DFT results

Q: What does r²SCAN give for the Cu13Ge2(51-2) surface (space group C2/m)?
A: The E_vac − E_F is 4.83 eV.